SbNbS₄ (P2/m), two-dimensional crystal, 3 ML
functional: PBE+D3(BJ)
energy of cleavage: 0.42 J/m²

BiSbSeTe₂ (R3m), two-dimensional crystal, 1 ML
functional: PET-OMAD-S+D3(BJ) (machine-learned potential)
energy of cleavage: 0.75 J/m²